Relaxed structures from a DFT study of (CH3)3CNH2 adsorbed on Ir(111) precovered with 1.9 (Cp) per nm²

They can include metastable forms and reference structures, such as a clean host or a free molecule. Learned potentials proposed many of the starting structures, and made any amorphous part.

A slab (C19H26Ir150N), relaxed in rev-vdW-DF2 with the first 100 atoms held:
196
Lattice="13.643 0 0 -6.8215 11.8152 0 0 0 30" pbc="T T F"
Ir 1.364 0.788 6
Ir 4.093 0.788 6
Ir 6.821 0.788 6
Ir 9.55 0.788 6
Ir 12.279 0.788 6
Ir 0 3.151 6
Ir 2.729 3.151 6
Ir 5.457 3.151 6
Ir 8.186 3.151 6
Ir 10.914 3.151 6
Ir -1.364 5.514 6
Ir 1.364 5.514 6
Ir 4.093 5.514 6
Ir 6.822 5.514 6
Ir 9.55 5.514 6
Ir -2.729 7.877 6
Ir 0 7.877 6
Ir 2.729 7.877 6
Ir 5.457 7.877 6
Ir 8.186 7.877 6
Ir -4.093 10.24 6
Ir -1.364 10.24 6
Ir 1.364 10.24 6
Ir 4.093 10.24 6
Ir 6.822 10.24 6
Ir 0 0 8.228
Ir 2.729 0 8.228
Ir 5.457 0 8.228
Ir 8.186 0 8.228
Ir 10.914 0 8.228
Ir -1.364 2.363 8.228
Ir 1.364 2.363 8.228
Ir 4.093 2.363 8.228
Ir 6.822 2.363 8.228
Ir 9.55 2.363 8.228
Ir -2.729 4.726 8.228
Ir 0 4.726 8.228
Ir 2.729 4.726 8.228
Ir 5.457 4.726 8.228
Ir 8.186 4.726 8.228
Ir -4.093 7.089 8.228
Ir -1.364 7.089 8.228
Ir 1.364 7.089 8.228
Ir 4.093 7.089 8.228
Ir 6.821 7.089 8.228
Ir -5.457 9.452 8.228
Ir -2.729 9.452 8.228
Ir 0 9.452 8.228
Ir 2.729 9.452 8.228
Ir 5.457 9.452 8.228
Ir 0 1.575 10.456
Ir 2.729 1.575 10.456
Ir 5.457 1.575 10.456
Ir 8.186 1.575 10.456
Ir 10.914 1.575 10.456
Ir -1.364 3.938 10.456
Ir 1.364 3.938 10.456
Ir 4.093 3.938 10.456
Ir 6.822 3.938 10.456
Ir 9.55 3.938 10.456
Ir -2.729 6.301 10.456
Ir 0 6.301 10.456
Ir 2.729 6.301 10.456
Ir 5.457 6.301 10.456
Ir 8.186 6.301 10.456
Ir -4.093 8.665 10.456
Ir -1.364 8.665 10.456
Ir 1.364 8.665 10.456
Ir 4.093 8.665 10.456
Ir 6.821 8.665 10.456
Ir -5.457 11.027 10.456
Ir -2.729 11.027 10.456
Ir 0 11.027 10.456
Ir 2.729 11.027 10.456
Ir 5.457 11.027 10.456
Ir 1.364 0.788 12.684
Ir 4.093 0.788 12.684
Ir 6.821 0.788 12.684
Ir 9.55 0.788 12.684
Ir 12.279 0.788 12.684
Ir 0 3.151 12.684
Ir 2.729 3.151 12.684
Ir 5.457 3.151 12.684
Ir 8.186 3.151 12.684
Ir 10.914 3.151 12.684
Ir -1.364 5.514 12.684
Ir 1.364 5.514 12.684
Ir 4.093 5.514 12.684
Ir 6.822 5.514 12.684
Ir 9.55 5.514 12.684
Ir -2.729 7.877 12.684
Ir 0 7.877 12.684
Ir 2.729 7.877 12.684
Ir 5.457 7.877 12.684
Ir 8.186 7.877 12.684
Ir -4.093 10.24 12.684
Ir -1.364 10.24 12.684
Ir 1.364 10.24 12.684
Ir 4.093 10.24 12.684
Ir 6.822 10.24 12.684
Ir 5.457 0.002 14.914
Ir -1.361 2.364 14.882
Ir 1.37 2.378 14.908
Ir 4.1 2.368 14.92
Ir 6.816 2.366 14.919
Ir 9.545 2.38 14.909
Ir 0.018 4.716 14.905
Ir 2.729 4.726 14.912
Ir 5.457 4.717 14.917
Ir 8.184 4.726 14.914
Ir 10.896 4.716 14.904
Ir -1.366 7.09 14.903
Ir 1.382 7.078 14.905
Ir 4.083 7.081 14.911
Ir 6.833 7.081 14.914
Ir 9.535 7.077 14.903
Ir -5.451 9.452 14.881
Ir -2.726 9.472 14.902
Ir -0.002 9.473 14.903
Ir 2.727 9.451 14.881
Ir 5.457 9.464 14.911
Ir -4.078 11.811 14.914
Ir 1.348 11.811 14.913
Ir 4.099 11.813 14.914
Ir 6.816 11.813 14.913
Ir 2.694 1.556 17.039
Ir 8.223 1.555 17.041
Ir -2.697 6.32 17.045
Ir -0.032 6.32 17.043
Ir 5.457 6.338 17.037
Ir -1.364 8.629 17.045
Ir -0.017 1.58 17.07
Ir 5.456 1.58 17.139
Ir 10.93 1.583 17.065
Ir -1.367 3.916 17.062
Ir 4.095 3.937 17.136
Ir 6.817 3.938 17.137
Ir -4.111 8.676 17.065
Ir 1.379 8.677 17.06
Ir 4.081 8.678 17.066
Ir 6.833 8.679 17.063
Ir -5.463 11.012 17.07
Ir 2.73 11.014 17.068
Ir 5.452 11.014 17.212
Ir 1.334 3.919 17.28
Ir 9.577 3.919 17.283
Ir 2.731 6.339 17.281
Ir 8.177 6.339 17.28
Ir -2.766 11.017 17.28
Ir 0.032 11.015 17.284
C 5.454 1.002 19.191
C 3.596 4.225 19.188
C 7.315 4.225 19.189
C 4.269 0.09 19.274
C 6.64 0.091 19.275
C 2.213 3.657 19.272
C 8.698 3.657 19.274
C 1.249 4.725 19.311
C 9.661 4.726 19.314
C 3.403 5.708 19.271
C 7.508 5.708 19.272
C 1.997 6.015 19.312
C 8.913 6.014 19.313
C -2.112 10.536 19.312
C -0.622 10.536 19.314
N 5.459 11.328 19.38
H 11.471 0.144 19.471
H 13.112 0.115 19.471
H 6.689 8.863 19.549
H 4.154 8.896 19.551
H 3.315 0.426 19.684
H 7.593 0.428 19.686
H 2.026 2.663 19.683
H 8.885 2.664 19.685
H 4.174 6.361 19.684
H 6.737 6.362 19.685
H 5.454 1.881 19.849
H 4.357 3.784 19.844
H 6.554 3.784 19.846
H 0.255 4.641 19.753
H 10.655 4.643 19.755
H 1.576 6.918 19.757
H 9.334 6.919 19.756
H -2.683 9.717 19.752
H -0.051 9.718 19.755
C 4.171 9.513 20.47
C 6.687 9.475 20.471
H 3.268 10.145 20.454
H 7.609 10.079 20.464
C 5.442 10.354 20.531
H 4.12 8.847 21.345
H 6.712 8.802 21.343
C 5.453 11.199 21.815
H 11.39 0.039 21.864
H 13.177 0.014 21.864
H 5.444 10.548 22.701

A slab (C19H26Ir150N), relaxed in rev-vdW-DF2 with the first 100 atoms held:
196
Lattice="13.643 0 0 -6.8215 11.8152 0 0 0 30" pbc="T T F"
Ir 1.364 0.788 6
Ir 4.093 0.788 6
Ir 6.821 0.788 6
Ir 9.55 0.788 6
Ir 12.279 0.788 6
Ir 0 3.151 6
Ir 2.729 3.151 6
Ir 5.457 3.151 6
Ir 8.186 3.151 6
Ir 10.914 3.151 6
Ir -1.364 5.514 6
Ir 1.364 5.514 6
Ir 4.093 5.514 6
Ir 6.822 5.514 6
Ir 9.55 5.514 6
Ir -2.729 7.877 6
Ir 0 7.877 6
Ir 2.729 7.877 6
Ir 5.457 7.877 6
Ir 8.186 7.877 6
Ir -4.093 10.24 6
Ir -1.364 10.24 6
Ir 1.364 10.24 6
Ir 4.093 10.24 6
Ir 6.822 10.24 6
Ir 0 0 8.228
Ir 2.729 0 8.228
Ir 5.457 0 8.228
Ir 8.186 0 8.228
Ir 10.914 0 8.228
Ir -1.364 2.363 8.228
Ir 1.364 2.363 8.228
Ir 4.093 2.363 8.228
Ir 6.822 2.363 8.228
Ir 9.55 2.363 8.228
Ir -2.729 4.726 8.228
Ir 0 4.726 8.228
Ir 2.729 4.726 8.228
Ir 5.457 4.726 8.228
Ir 8.186 4.726 8.228
Ir -4.093 7.089 8.228
Ir -1.364 7.089 8.228
Ir 1.364 7.089 8.228
Ir 4.093 7.089 8.228
Ir 6.821 7.089 8.228
Ir -5.457 9.452 8.228
Ir -2.729 9.452 8.228
Ir 0 9.452 8.228
Ir 2.729 9.452 8.228
Ir 5.457 9.452 8.228
Ir 0 1.575 10.456
Ir 2.729 1.575 10.456
Ir 5.457 1.575 10.456
Ir 8.186 1.575 10.456
Ir 10.914 1.575 10.456
Ir -1.364 3.938 10.456
Ir 1.364 3.938 10.456
Ir 4.093 3.938 10.456
Ir 6.822 3.938 10.456
Ir 9.55 3.938 10.456
Ir -2.729 6.301 10.456
Ir 0 6.301 10.456
Ir 2.729 6.301 10.456
Ir 5.457 6.301 10.456
Ir 8.186 6.301 10.456
Ir -4.093 8.665 10.456
Ir -1.364 8.665 10.456
Ir 1.364 8.665 10.456
Ir 4.093 8.665 10.456
Ir 6.821 8.665 10.456
Ir -5.457 11.027 10.456
Ir -2.729 11.027 10.456
Ir 0 11.027 10.456
Ir 2.729 11.027 10.456
Ir 5.457 11.027 10.456
Ir 1.364 0.788 12.684
Ir 4.093 0.788 12.684
Ir 6.821 0.788 12.684
Ir 9.55 0.788 12.684
Ir 12.279 0.788 12.684
Ir 0 3.151 12.684
Ir 2.729 3.151 12.684
Ir 5.457 3.151 12.684
Ir 8.186 3.151 12.684
Ir 10.914 3.151 12.684
Ir -1.364 5.514 12.684
Ir 1.364 5.514 12.684
Ir 4.093 5.514 12.684
Ir 6.822 5.514 12.684
Ir 9.55 5.514 12.684
Ir -2.729 7.877 12.684
Ir 0 7.877 12.684
Ir 2.729 7.877 12.684
Ir 5.457 7.877 12.684
Ir 8.186 7.877 12.684
Ir -4.093 10.24 12.684
Ir -1.364 10.24 12.684
Ir 1.364 10.24 12.684
Ir 4.093 10.24 12.684
Ir 6.822 10.24 12.684
Ir 2.746 -0.001 14.917
Ir 8.178 0.007 14.896
Ir -1.361 2.364 14.881
Ir 1.365 2.377 14.909
Ir 4.097 2.37 14.9
Ir 6.821 2.384 14.909
Ir 9.545 2.386 14.898
Ir 0.014 4.719 14.906
Ir 2.726 4.728 14.911
Ir 5.458 4.713 14.931
Ir 8.185 4.726 14.914
Ir 10.9 4.719 14.913
Ir -4.094 7.09 14.915
Ir -1.361 7.102 14.916
Ir 1.38 7.077 14.905
Ir 4.084 7.081 14.912
Ir 6.828 7.082 14.899
Ir -5.446 9.449 14.896
Ir -0.02 9.44 14.904
Ir 2.73 9.448 14.88
Ir -2.725 9.453 14.91
Ir 5.464 9.462 14.912
Ir -1.379 11.81 14.908
Ir 4.104 11.812 14.908
Ir 6.818 11.808 14.915
Ir 8.191 1.538 17.046
Ir -2.689 6.28 17.04
Ir -0.012 6.308 17.043
Ir 5.461 6.342 17.037
Ir 0.039 11.045 17.048
Ir -0.018 1.575 17.07
Ir 2.726 1.56 17.055
Ir 5.448 1.582 17.066
Ir 10.926 1.577 17.058
Ir -1.368 3.908 17.066
Ir 4.09 3.918 17.141
Ir 8.178 6.324 17.146
Ir -4.11 8.669 17.143
Ir 1.386 8.685 17.056
Ir 4.081 8.676 17.067
Ir 6.826 8.665 17.062
Ir -5.475 11.037 17.053
Ir 2.712 11.027 17.065
Ir 5.447 11.014 17.205
Ir 1.334 3.915 17.282
Ir 6.808 3.931 17.273
Ir 9.588 3.926 17.283
Ir 2.732 6.334 17.286
Ir -1.338 8.645 17.272
Ir -2.736 11.061 17.277
C 3.586 4.219 19.194
C 8.206 5.738 19.192
C -3.592 8.953 19.192
C 7.456 3.459 19.313
C 8.945 3.457 19.316
C 2.204 3.65 19.275
C 1.238 4.715 19.314
C 7.02 4.829 19.268
C 9.39 4.825 19.274
C 3.391 5.703 19.275
C 1.983 6.006 19.314
C -2.212 8.376 19.268
C -1.242 9.438 19.305
C -3.388 10.434 19.275
C -1.982 10.731 19.309
N 5.419 11.318 19.38
H 11.439 0.146 19.452
H 13.078 0.092 19.493
H 4.087 8.883 19.524
H 6.629 8.863 19.572
H 2.024 2.651 19.677
H 6.074 5.176 19.682
H 10.345 5.158 19.683
H 4.153 6.363 19.692
H -2.03 7.381 19.678
H -0.246 9.351 19.743
H -4.154 11.097 19.683
H -1.553 11.634 19.745
H 6.883 2.642 19.753
H 9.515 2.637 19.755
H 4.344 3.766 19.846
H 0.242 4.627 19.751
H 8.2 6.619 19.847
H 1.564 6.909 19.761
H -4.355 8.514 19.846
C 4.076 9.518 20.431
H 3.181 10.158 20.368
C 6.588 9.451 20.508
C 5.354 10.344 20.53
H 7.512 10.046 20.576
H 3.985 8.866 21.314
H 6.561 8.754 21.361
H 11.275 0.033 21.839
C 5.335 11.189 21.814
H 13.061 -0.001 21.889
H 5.298 10.537 22.698

A slab (C19H26Ir150N), relaxed in rev-vdW-DF2 with the first 100 atoms held:
196
Lattice="13.643 0 0 -6.8215 11.8152 0 0 0 30" pbc="T T F"
Ir 1.364 0.788 6
Ir 4.093 0.788 6
Ir 6.821 0.788 6
Ir 9.55 0.788 6
Ir 12.279 0.788 6
Ir 0 3.151 6
Ir 2.729 3.151 6
Ir 5.457 3.151 6
Ir 8.186 3.151 6
Ir 10.914 3.151 6
Ir -1.364 5.514 6
Ir 1.364 5.514 6
Ir 4.093 5.514 6
Ir 6.822 5.514 6
Ir 9.55 5.514 6
Ir -2.729 7.877 6
Ir 0 7.877 6
Ir 2.729 7.877 6
Ir 5.457 7.877 6
Ir 8.186 7.877 6
Ir -4.093 10.24 6
Ir -1.364 10.24 6
Ir 1.364 10.24 6
Ir 4.093 10.24 6
Ir 6.822 10.24 6
Ir 0 0 8.228
Ir 2.729 0 8.228
Ir 5.457 0 8.228
Ir 8.186 0 8.228
Ir 10.914 0 8.228
Ir -1.364 2.363 8.228
Ir 1.364 2.363 8.228
Ir 4.093 2.363 8.228
Ir 6.822 2.363 8.228
Ir 9.55 2.363 8.228
Ir -2.729 4.726 8.228
Ir 0 4.726 8.228
Ir 2.729 4.726 8.228
Ir 5.457 4.726 8.228
Ir 8.186 4.726 8.228
Ir -4.093 7.089 8.228
Ir -1.364 7.089 8.228
Ir 1.364 7.089 8.228
Ir 4.093 7.089 8.228
Ir 6.821 7.089 8.228
Ir -5.457 9.452 8.228
Ir -2.729 9.452 8.228
Ir 0 9.452 8.228
Ir 2.729 9.452 8.228
Ir 5.457 9.452 8.228
Ir 0 1.575 10.456
Ir 2.729 1.575 10.456
Ir 5.457 1.575 10.456
Ir 8.186 1.575 10.456
Ir 10.914 1.575 10.456
Ir -1.364 3.938 10.456
Ir 1.364 3.938 10.456
Ir 4.093 3.938 10.456
Ir 6.822 3.938 10.456
Ir 9.55 3.938 10.456
Ir -2.729 6.301 10.456
Ir 0 6.301 10.456
Ir 2.729 6.301 10.456
Ir 5.457 6.301 10.456
Ir 8.186 6.301 10.456
Ir -4.093 8.665 10.456
Ir -1.364 8.665 10.456
Ir 1.364 8.665 10.456
Ir 4.093 8.665 10.456
Ir 6.821 8.665 10.456
Ir -5.457 11.027 10.456
Ir -2.729 11.027 10.456
Ir 0 11.027 10.456
Ir 2.729 11.027 10.456
Ir 5.457 11.027 10.456
Ir 1.364 0.788 12.684
Ir 4.093 0.788 12.684
Ir 6.821 0.788 12.684
Ir 9.55 0.788 12.684
Ir 12.279 0.788 12.684
Ir 0 3.151 12.684
Ir 2.729 3.151 12.684
Ir 5.457 3.151 12.684
Ir 8.186 3.151 12.684
Ir 10.914 3.151 12.684
Ir -1.364 5.514 12.684
Ir 1.364 5.514 12.684
Ir 4.093 5.514 12.684
Ir 6.822 5.514 12.684
Ir 9.55 5.514 12.684
Ir -2.729 7.877 12.684
Ir 0 7.877 12.684
Ir 2.729 7.877 12.684
Ir 5.457 7.877 12.684
Ir 8.186 7.877 12.684
Ir -4.093 10.24 12.684
Ir -1.364 10.24 12.684
Ir 1.364 10.24 12.684
Ir 4.093 10.24 12.684
Ir 6.822 10.24 12.684
Ir 0.002 0.022 14.907
Ir 2.729 0.006 14.901
Ir 5.455 0.017 14.909
Ir 8.186 0.002 14.881
Ir 10.918 0.019 14.9
Ir -1.364 2.362 14.915
Ir 1.361 2.351 14.931
Ir 4.094 2.365 14.913
Ir 6.807 2.358 14.905
Ir 9.563 2.356 14.915
Ir -2.725 4.729 14.916
Ir -0.006 4.717 14.896
Ir 2.74 4.717 14.913
Ir 5.447 4.713 14.904
Ir 8.182 4.737 14.916
Ir -1.373 7.084 14.895
Ir 1.356 7.099 14.915
Ir 4.094 7.083 14.881
Ir 6.842 7.075 14.905
Ir 9.547 7.091 14.911
Ir -5.443 9.447 14.909
Ir 0 9.447 14.911
Ir 2.715 9.447 14.91
Ir -2.749 9.452 14.911
Ir 5.46 9.457 14.897
Ir 6.832 3.944 17.047
Ir 9.513 3.918 17.037
Ir 1.362 3.981 17.037
Ir -1.349 8.672 17.047
Ir 6.784 8.683 17.046
Ir 5.452 10.991 17.043
Ir 8.184 1.545 17.067
Ir 2.728 1.555 17.14
Ir -1.358 3.962 17.143
Ir -2.709 6.309 17.145
Ir -0.008 6.303 17.068
Ir 2.74 6.314 17.066
Ir 5.435 6.322 17.062
Ir 4.106 8.661 17.065
Ir -5.454 11.033 17.063
Ir -2.723 11.011 17.058
Ir 0.016 11.032 17.065
Ir 2.713 11.025 17.066
Ir 1.378 8.659 17.206
Ir 0.01 1.567 17.274
Ir 5.482 1.55 17.284
Ir 10.872 1.566 17.278
Ir 4.085 3.972 17.285
Ir 8.161 6.282 17.272
Ir -4.091 8.698 17.279
C 3.23 1.853 19.194
C -1.388 3.373 19.19
C -3.227 6.599 19.193
C 11.517 1.091 19.311
C 13.007 1.095 19.312
C 4.612 1.284 19.278
C 5.577 2.35 19.317
C -0.202 2.466 19.268
C 11.071 2.459 19.27
C 3.425 3.337 19.273
C 4.832 3.641 19.316
C 9.039 6.014 19.269
C 8.063 7.072 19.305
C -3.438 8.079 19.277
C 8.797 8.369 19.31
N 1.095 8.807 19.377
H 2.626 6.497 19.547
H 0.146 8.412 19.45
H 0.981 9.827 19.476
H 3.843 8.713 19.607
H 4.793 0.286 19.68
H 10.948 0.271 19.748
H 0.743 2.814 19.681
H 10.116 2.791 19.68
H 2.662 3.998 19.69
H 8.862 5.018 19.678
H 7.069 6.98 19.745
H -2.676 8.744 19.689
H -5.28 9.269 19.747
H -0.064 0.278 19.754
H 2.472 1.401 19.846
H 6.573 2.263 19.752
H -1.384 4.255 19.845
H 5.251 4.544 19.761
H -2.458 6.165 19.847
H 1.059 6.295 20.371
C 2.046 6.783 20.444
C 1.914 8.299 20.536
C 3.282 8.972 20.523
H 3.186 10.069 20.559
H 2.567 6.4 21.335
H 3.868 8.645 21.396
H 0.149 8.215 21.826
C 1.145 8.685 21.81
H 1.017 9.777 21.878
H 1.693 8.35 22.703

A slab (C19H26Ir150N), relaxed in rev-vdW-DF2 with the first 100 atoms held:
196
Lattice="13.643 0 0 -6.8215 11.8152 0 0 0 30" pbc="T T F"
Ir 1.364 0.788 6
Ir 4.093 0.788 6
Ir 6.821 0.788 6
Ir 9.55 0.788 6
Ir 12.279 0.788 6
Ir 0 3.151 6
Ir 2.729 3.151 6
Ir 5.457 3.151 6
Ir 8.186 3.151 6
Ir 10.914 3.151 6
Ir -1.364 5.514 6
Ir 1.364 5.514 6
Ir 4.093 5.514 6
Ir 6.822 5.514 6
Ir 9.55 5.514 6
Ir -2.729 7.877 6
Ir 0 7.877 6
Ir 2.729 7.877 6
Ir 5.457 7.877 6
Ir 8.186 7.877 6
Ir -4.093 10.24 6
Ir -1.364 10.24 6
Ir 1.364 10.24 6
Ir 4.093 10.24 6
Ir 6.822 10.24 6
Ir 0 0 8.228
Ir 2.729 0 8.228
Ir 5.457 0 8.228
Ir 8.186 0 8.228
Ir 10.914 0 8.228
Ir -1.364 2.363 8.228
Ir 1.364 2.363 8.228
Ir 4.093 2.363 8.228
Ir 6.822 2.363 8.228
Ir 9.55 2.363 8.228
Ir -2.729 4.726 8.228
Ir 0 4.726 8.228
Ir 2.729 4.726 8.228
Ir 5.457 4.726 8.228
Ir 8.186 4.726 8.228
Ir -4.093 7.089 8.228
Ir -1.364 7.089 8.228
Ir 1.364 7.089 8.228
Ir 4.093 7.089 8.228
Ir 6.821 7.089 8.228
Ir -5.457 9.452 8.228
Ir -2.729 9.452 8.228
Ir 0 9.452 8.228
Ir 2.729 9.452 8.228
Ir 5.457 9.452 8.228
Ir 0 1.575 10.456
Ir 2.729 1.575 10.456
Ir 5.457 1.575 10.456
Ir 8.186 1.575 10.456
Ir 10.914 1.575 10.456
Ir -1.364 3.938 10.456
Ir 1.364 3.938 10.456
Ir 4.093 3.938 10.456
Ir 6.822 3.938 10.456
Ir 9.55 3.938 10.456
Ir -2.729 6.301 10.456
Ir 0 6.301 10.456
Ir 2.729 6.301 10.456
Ir 5.457 6.301 10.456
Ir 8.186 6.301 10.456
Ir -4.093 8.665 10.456
Ir -1.364 8.665 10.456
Ir 1.364 8.665 10.456
Ir 4.093 8.665 10.456
Ir 6.821 8.665 10.456
Ir -5.457 11.027 10.456
Ir -2.729 11.027 10.456
Ir 0 11.027 10.456
Ir 2.729 11.027 10.456
Ir 5.457 11.027 10.456
Ir 1.364 0.788 12.684
Ir 4.093 0.788 12.684
Ir 6.821 0.788 12.684
Ir 9.55 0.788 12.684
Ir 12.279 0.788 12.684
Ir 0 3.151 12.684
Ir 2.729 3.151 12.684
Ir 5.457 3.151 12.684
Ir 8.186 3.151 12.684
Ir 10.914 3.151 12.684
Ir -1.364 5.514 12.684
Ir 1.364 5.514 12.684
Ir 4.093 5.514 12.684
Ir 6.822 5.514 12.684
Ir 9.55 5.514 12.684
Ir -2.729 7.877 12.684
Ir 0 7.877 12.684
Ir 2.729 7.877 12.684
Ir 5.457 7.877 12.684
Ir 8.186 7.877 12.684
Ir -4.093 10.24 12.684
Ir -1.364 10.24 12.684
Ir 1.364 10.24 12.684
Ir 4.093 10.24 12.684
Ir 6.822 10.24 12.684
Ir 5.457 0.003 14.916
Ir -1.36 2.363 14.881
Ir 1.377 2.379 14.903
Ir 4.102 2.377 14.934
Ir 6.813 2.366 14.925
Ir 9.544 2.379 14.907
Ir 0.012 4.712 14.908
Ir 2.732 4.721 14.914
Ir 5.452 4.705 14.934
Ir 8.184 4.726 14.916
Ir 10.894 4.716 14.903
Ir -1.369 7.091 14.9
Ir 1.372 7.081 14.894
Ir 4.096 7.077 14.896
Ir 6.833 7.08 14.915
Ir 9.535 7.076 14.904
Ir -5.451 9.45 14.88
Ir -2.726 9.472 14.903
Ir -0.002 9.472 14.896
Ir 2.729 9.451 14.879
Ir 5.458 9.463 14.91
Ir -4.077 11.813 14.918
Ir 1.348 11.811 14.911
Ir 4.101 11.812 14.914
Ir 6.817 11.813 14.913
Ir 2.697 1.557 17.04
Ir 8.226 1.55 17.041
Ir -2.7 6.32 17.045
Ir -0.034 6.322 17.045
Ir 5.456 6.338 17.04
Ir -1.364 8.626 17.043
Ir -0.018 1.579 17.065
Ir 5.475 1.572 17.143
Ir 10.932 1.579 17.065
Ir -1.369 3.914 17.063
Ir 6.825 3.937 17.14
Ir 2.72 6.346 17.136
Ir -4.113 8.678 17.065
Ir 1.381 8.664 17.056
Ir 4.081 8.667 17.062
Ir 6.832 8.675 17.064
Ir -5.459 11.015 17.071
Ir 2.736 11.009 17.064
Ir 5.457 11.011 17.207
Ir 1.317 3.939 17.268
Ir 4.09 3.944 17.297
Ir 9.578 3.915 17.285
Ir 8.183 6.34 17.286
Ir -2.763 11.019 17.285
Ir 0.039 11.002 17.27
C 5.534 0.96 19.192
C 7.322 4.231 19.195
C 2.66 5.806 19.184
C 6.691 0.015 19.267
C 4.32 0.084 19.279
C 1.905 3.534 19.32
C 3.392 3.531 19.33
C 8.7 3.653 19.278
C 9.673 4.714 19.316
C 1.47 4.903 19.254
C 3.84 4.896 19.279
C 7.527 5.714 19.278
C 8.935 6.008 19.316
C -2.102 10.517 19.309
C -0.613 10.475 19.298
N 5.444 11.312 19.378
H 11.423 0.082 19.471
H 13.064 0.143 19.472
H 6.807 8.911 19.548
H 0.508 5.254 19.63
H 4.283 8.801 19.55
H 7.652 0.321 19.685
H 3.376 0.444 19.694
H 8.88 2.657 19.685
H 4.785 5.239 19.7
H 6.768 6.379 19.694
H -0.061 9.633 19.716
H 1.326 2.725 19.768
H 3.944 2.732 19.818
H 10.668 4.622 19.752
H 2.653 6.703 19.815
H 9.363 6.91 19.756
H -2.692 9.715 19.752
H 5.59 1.827 19.863
H 6.56 3.792 19.852
H 3.323 10.002 20.448
C 4.261 9.424 20.465
C 6.774 9.527 20.466
H 7.661 10.182 20.451
C 5.482 10.335 20.527
H 4.248 8.758 21.342
H 6.84 8.862 21.341
C 5.446 11.178 21.812
H 13.133 0.042 21.863
H 4.526 11.782 21.863
H 5.473 10.525 22.697
